{"compound": "NbWSe₄", "space_group": "P6̄m2, no. 187", "system": "Bi_Se (next to 3 Nb), 6.25% Bi substitution", "method": "r²SCAN+D3(BJ)", "density of electronic states g(E) within roughly 0.4 eV on either side of the Fermi level [states/eV per atom]": 0.318}
{"compound": "YFe4Al8", "space_group": "I4/mmm", "system": "neutral Fe-on-Al antisite (14-fold site), 26-atom cell", "method": "DFT (PBE)", "density of electronic states g(E) within roughly 0.4 eV on either side of the Fermi level [states/eV per atom]": 0.624, "spin polarization P close to the Fermi level [%]": -29.39, "net spin magnetisation per cell [μ_B]": 13.52, "maximum spin magnetic moment on a single atom [μ_B]": 2.423}
{"compound": "Na", "space_group": "Im-3m", "method": "DFT (PBE)", "density of electronic states g(E) within roughly 0.4 eV on either side of the Fermi level [states/eV per atom]": 0.468}
{"compound": "Ag₃Cu₃Sn₂", "space_group": "Pm, no. 6", "system": "neutral V_Ag (site 2 of 3), 32-site supercell", "method": "DFT (PBEsol)", "density of electronic states g(E) within roughly 0.4 eV on either side of the Fermi level [states/eV per atom]": 0.281}
{"compound": "rock-salt LuSe", "space_group": "Fm-3m", "system": "Y substituting for Lu, 1 in 16", "method": "DFT (PBEsol)", "density of electronic states g(E) within roughly 0.4 eV on either side of the Fermi level [states/eV per atom]": 0.496}
{"compound": "MoP", "space_group": "Amm2", "system": "neutral Mo interstitial, under +2% of biaxial strain in the (10-10) plane, 32-atom cell", "method": "DFT (PBE)", "density of electronic states g(E) within roughly 0.4 eV on either side of the Fermi level [states/eV per atom]": 0.480}
{"compound": "Ti₂TaNbAl₁₂", "space_group": "Pmmm, no. 47", "method": "DFT (PBEsol)", "density of electronic states g(E) within roughly 0.4 eV on either side of the Fermi level [states/eV per atom]": 0.311}
{"compound": "TaWSSe₃", "space_group": "P3m1, no. 156", "system": "neutral V_W, 24-site supercell", "method": "PBE+D3(BJ)", "density of electronic states g(E) within roughly 0.4 eV on either side of the Fermi level [states/eV per atom]": 0.661}